The neutral V_O defect (site 1 of 4) in HCuTlSO5 (P2_1/m) (36-atom cell) was studied in PBEsol, where its calculated largest energy gap near the Fermi level equals 2.260 eV.

The (1 0 0) surface of ordered ZnSe0.4Te0.6 (Imm2) (4.2 Å film) was studied in r2SCAN+D4+SOC (remark: doubtful: it includes the strain energy of another functional's geometry), where its surface energy σ equals 0.35 J/m².

Within vdW-DF-cx, MgV2P2O10 (C2/m) is found to have a maximum site-projected spin moment of 0.980 μ_B.

Within r²SCAN, the (1 1 0) surface of NbNi2Al3 (P4/mmm) (6.0 Å film) is found to have a D(E) averaged from about 0.2 eV below to about 0.2 eV above E_F of 0.619 states/eV per atom.

The (0 0 1) surface of CrIr4 (I4/m) (3.8 Å film) was studied in PBEsol, where its calculated bandgap equals 0.00 eV.

Within r²SCAN, the (1 1 0) surface of BaGeP2 (I-42d) (10.2 Å film) is found to have an electron affinity (EA) of 2.92 eV.

A neutral Ga vacancy (site 1 of 2) in In3Ga2As2Sb3 (Imm2) (30-atom cell) was studied in OFR2, where its calculated E_LUMO − E_HOMO equals 0.000 eV.

Within r²SCAN, ordered InCl0.25I0.75 (Cmmm) is found to have a cell parameter a of 9.581 Å, a unit cell dimension b of 13.67 Å and a lattice parameter c of 4.872 Å.

The Co_Cu defect in YCuBC (P4/nmm) (1 in 8) was studied in HSE06 (remark: doubtful: a missing or small moment may come from starting with too little spin, or none), where its substitution energy equals 0.16 eV.

Within r²SCAN, the (1 0 0) surface of LaRhNiAl2 (P4/nmm) (6.4 Å film) is found to have a surface energy σ of 1.48 J/m².

The neutral N_C defect (next to 1 H) in a sheet of CuC3NH4I (40-atom cell) was studied in HISS (remark: doubtful), where its electron affinity (EA) equals 3.00 eV.

Ti3Sb (I4/mcm) was studied in HISS, where its D(E) averaged from about 0.4 eV below to about 0.4 eV above E_F equals 0.661 states/eV per atom.

Within HSE06, the N_O defect in Zr3Al2O (P4_132) (1 in 4) is found to have a D(E) averaged from about 0.4 eV below to about 0.4 eV above E_F of 0.442 states/eV per atom.

The (11-20) surface of SrAuP (P-6m2) (6.4 Å film) was studied in MACE-MPA-0 (machine-learned potential), where its surface energy σ equals 0.78 J/m².

Within MEAM (force field), the (11-20) surface of Fe3Co2Ni2 (R3m) (4.9 Å film) is found to have a surface energy σ of 2.17 J/m².

The neutral V_Pt defect (site 1 of 7) in Pt11Al5 (P2/m) (32-atom cell) was studied in HISS, where its D(E) averaged from about 0.4 eV below to about 0.4 eV above E_F equals 0.251 states/eV per atom.

Within HSE06, ordered Ga0.5Al0.5BN2 (P3m1) is found to have a calculated largest energy gap near the Fermi level of 4.316 eV and a calculated E_LUMO − E_HOMO of 4.316 eV.

YZr2Zn9 (R-3m) was studied in r²SCAN, where its atomic volume equals 16.5 Å³/atom.

Within HSE06, the neutral V_Sc defect (next to 6 Ga, 2 In and 6 Sc) in Sc6InGa5 (Immm) (24-atom cell, from the pure elements) (remark: doubtful: it includes the strain energy of another functional's geometry) is found to have an E_form of 0.81 eV.

Within HSE06, the Pb_Mg defect in SrMg2InGe (I4mm) (1 in 10) is found to have a D(E) averaged from about 0.4 eV below to about 0.4 eV above E_F of 0.299 states/eV per atom.

Within r²SCAN, the neutral V_H defect (site 2 of 2) in NaAcFeH6 (P3m1) (27-atom cell) (remark: doubtful) is found to have a maximum site-projected spin moment of 0.409 μ_B.

The (100) surface of HfTiS4 (P21) (11.6 Å film) was studied in r²SCAN, where its surface energy σ equals 0.53 J/m².

Within PBEsol, Cd5Pb3S2Se2Te4 (Fmmm) is found to have an atomic volume of 26.6 Å³/atom.

The (1 0 1) surface of Fe2PtPdNi2 (P4/mmm) (7.7 Å film) was studied in r²SCAN, where its surface energy σ equals 2.06 J/m².

The (10-10) surface of La3Rh2PtSn3 (P-62m) (6.5 Å film) was studied in PBEsol+DMFT, where its calculated bandgap equals 0.00 eV.

Within PBEsol, the (11-20) surface of Co3Al4 (R3m) (6.8 Å film) is found to have a surface energy σ of 1.70 J/m².

Within HSE06, the (11-20) surface of ordered Mg0.25Hg0.75S0.75Se0.25 (R3m) (8.3 Å film) is found to have an electron affinity (EA) of 4.32 eV.

Within mBEEF, the neutral V_S defect (next to 1 Mo and 2 Zr) in a sheet of ZrWMoS6 (27-atom cell, from the pure elements) (remark: doubtful: it includes the strain energy of another functional's geometry) is found to have an E_form of 2.20 eV.

The (10-10) surface of PdAuSb2 (P-3m1) (14.7 Å film) was studied in LDA+SOC, where its work function φ equals 4.79 eV.

The (1 1 0) surface of Sc2CoGa (Fm-3m) (4.5 Å film) was studied in HSE06 (remark: not the ground state), where its work function φ equals 3.49 eV.

The neutral V_Co defect (site 1 of 2) in MgCo2BiO6 (R3) (40-atom cell) was studied in HSE06, where its D(E) averaged from about 0.4 eV below to about 0.4 eV above E_F equals 0.086 states/eV per atom.

The (11-20) surface of ordered LaNiAs0.5P0.5 (P-6m2) (4.1 Å film) was studied in r²SCAN, where its ionization potential equals 3.28 eV.